First-principles data

MS2 predicts that Hf$_{4}$Se$_{10}$Zr (C2/m) has a hole effective mass (harmonic mean over directions) of 0.536 m0.

HSE gives ScGaSi2O7 (C2) a hole effective mass (harmonic mean over directions) of 2.080 m0.

r²SCAN gives Al$_{4}$LaLu$_{3}$O$_{12}$ (Im-3m) a hole effective mass (harmonic mean over directions) of 0.785 m0.

HSE predicts that GaLuO$_{3}$ (R-3c) has a hole effective mass (harmonic mean over directions) of 1.121 m0.